Within GGA-PBEsol, an Al-for-Sn substitution in rock-salt tin(II) telluride (space group Fm3̄m) (1 of 16 replaced) is found to have a unit cell dimension a of 6.258 Å, an average of the 6 shortest interatomic distances from the doping site of 3.050 Å and a ΔV_atom/V_atom of -0.938 %. Within GGA-PBE, β-gallium(III) selenide is found to have a separation of the closest pair of atoms of 2.376 Å. As measured, SiO2 (amorphous) has an ionisation energy of 9.4 eV. Within PBE0@PBE, a (100)-oriented surface of low cristobalite (silica) (film thickness 10.1 Å) is found to have a valence band maximum below the vacuum level of 8.50 eV. Within SevenNet-0 (machine-learned potential), monoclinic RhCo (space group C2/m) is found to have a volume of 12.6 Å3/atom. Within GGA-PBEsol, a F-for-O substitution (4-fold site) in monoclinic hafnia (space group P2₁/c) (1 of 16 replaced) is found to have a substitutional energy of 2.23 eV. Within WC, CeRh2P2 (space group P4/nmm) (remark: doubtful: it includes the strain energy of another functional's geometry) is found to have a formation energy of -1.15 eV per atom. In the lab, MoO3 (Pnma) shows an electron affinity of 6.4 eV. A 2D slab of molybdenum(VI) oxide-II (space group P2₁/m) (1 ML) was studied in rev-vdW-DF2, where its conduction band minimum below the vacuum level equals 7.02 eV. As measured, SiC (P63mc) has a band gap of 3.26 eV (4H, indirect). 4H-silicon carbide (space group P6₃mc) was studied in DFT-LDA, where its theoretical bandgap equals 2.27 eV. Within BLYP, the rhombohedral Pb₄SnS₂Te₃ (112̄0) surface (space group R3̄m) (film thickness 4.4 Å) is found to have a conduction band minimum below the vacuum level of 3.03 eV. A 2D slab of rhombohedral boron nitride (1 ML) was studied in r²SCAN+rVV10, where its avg. NN distance rNN equals 1.443 Å, its geometric thickness (center to center of the outermost atoms) equals 0.000 Å and its unit cell dimension a equals 2.500 Å. Within GGA-PBEsol, the monoclinic Nb₄As₃P (010) surface (space group Cm) (film thickness 6.8 Å) is found to have a workfunction of 4.10 eV. GaAl4Sb5 (space group Imm2) was studied in AM05 (remark: doubtful: it includes the strain energy of another functional's geometry), where its formation energy equals -0.11 eV per atom.